Calculated properties

## PdAuCuSn2, (11-20) film, about 9 Å thick (on the ordered crystal's own axes)
DFT-r2SCAN results
work function φ: 4.55 eV

## ordered Cd₀.₂₅Hg₀.₅Zn₀.₂₅S [No. 160], point defect Al_Zn, sublattice concentration 1/4
DFT-r2SCAN results
substitutional energy: 0.05 eV

## LaCu2Sb2S2O4 [I4/mmm], neutral Sb vacancy, 44-atom cell
DFT (LDA) results
N(E) within ~0.4 eV of EF: 0.399 states/eV per atom

## Si3 Y4 [No. 220]
DFT-HSE06 results
remark: doubtful: the average over energy may be far from the value at the Fermi level itself, and can even change the other way
N(E) within ~0.4 eV of EF: 0.339 states/eV per atom

## Al3 P2 Sb1(100) surface [No. 44], d_slab = 12.1 Å
DFT-r2SCAN results
E_surf: 0.80 J/m²

## ordered Hf₂Zr₁.₅Ti₁.₅Rh [No. 166]
DFT-r2SCAN results
N(E) within ~0.4 eV of EF: 1.108 states/eV per atom

## La5 Sb1 Si2 [No. 69], point defect Ge_Si, sublattice concentration 1/8
DFT-PBEsol results
N(E) within ~0.4 eV of EF: 1.186 states/eV per atom

## ordered Cd₀.₇₅Zn₀.₂₅S [No. 156], point defect V_Cd⁰ (site 1 of 6), 48 atoms per supercell
DFT-r2SCAN results
average displacement of first-nearest-neighbor atoms away from the defect site: -0.163 Å
maximum atomic displacement in the host lattice: 0.185 Å

## YWN2 [Pnma], (001) surface, 5.2 Å film
MACE-MPA-0 (machine-learned potential) results
E_surf: 1.80 J/m²

## Au4 Li1 Pd2 [No. 71]
DFT-r2SCAN results
density: 14.82 g cm⁻³
mean nearest-neighbor separation: 2.799 Å
length of lattice vector a: 2.819 Å
unit-cell edge length b: 3.998 Å
unit cell dimension c: 20.03 Å
mean interatomic distance between lithium and its 12 nearest neighbouring atoms: 2.811 Å

## 2H-Ge
DFT-HSE06 results
computed maximum bandgap in the neighbourhood of the Fermi energy: 0.359 eV
computed ε(lowest unoccupied) − ε(highest occupied): 0.359 eV

## La2Ni4AgSi3 [P-4m2], neutral Si-on-Ni antisite (site 2 of 3), 30-atom cell, from the pure elements
DFT-HSE06 results
remark: doubtful: it includes the strain energy of another functional's geometry
defect formation energy: 0.21 eV

## beta-TaNO [P21/c]
PBE0 results
computed maximum bandgap in the neighbourhood of the Fermi energy: 3.815 eV
computed ε(lowest unoccupied) − ε(highest occupied): 3.815 eV
experiment: band gap 2.5 eV

## Au3 S3 Se1 Ta1 [No. 160]
DFT-PBEsol results
E_f: -0.34 eV/atom

## AgAlSe2 [R-3m], (10-10) surface, 6.4 Å film
DFT-PBEsol results
E_surf: 0.25 J/m²

## F6 Ge1 Rb2 [No. 186], point defect V_Ge⁰, 36 atoms per supercell
DFT-r2SCAN results
remark: doubtful: the cell, or its vacuum, may be too small for this result
computed maximum bandgap in the neighbourhood of the Fermi energy: 4.084 eV
computed ε(lowest unoccupied) − ε(highest occupied): 1.892 eV

## Nb1 Pt2(100) surface [No. 71], d_slab = 5.6 Å
DFT-HSE06 results
N(E) within ~0.2 eV of EF: 0.676 states/eV per atom

## Mo1 Nb14 Rh1 [No. 123], point defect Ta_Nb (site 1 of 5), sublattice concentration 1/28
DFT-r2SCAN results
substitutional energy: -0.04 eV

## stannite Cu₂MnGeSe₄, point defect Liᵢ⁰, supercell size: 32 atoms, reference: pure elements
DFT-r2SCAN results
defect formation energy: -0.64 eV

## Ca5 Sr1 Te6 [No. 12], point defect Se_Te (site 1 of 2), sublattice concentration 1/18
r²SCAN+SOC results
remark: doubtful: it includes the strain energy of another functional's geometry
substitutional energy: -0.61 eV

## Fe1 Ni1 Zn2(110) surface [No. 123], d_slab = 7.4 Å
DFT-r2SCAN results
E_surf: 1.81 J/m²

## I1 N1 U1 [No. 129], 2D slab, 2L
BEEF-vdW results
net spin moment: 0.67 μ_B/atom

## ordered Cd₀.₅Hg₀.₅S(110) surface [No. 122], d_slab = 8.3 Å
DFT-PBEsol results
ionization potential: 5.77 eV

## Cd1 S1 Se5 Zn5 [No. 8], point defect Znᵢ⁰, supercell size: 36 atoms, reference: pure elements
MACE-MPA-0 (machine-learned potential) results
defect formation energy: 1.76 eV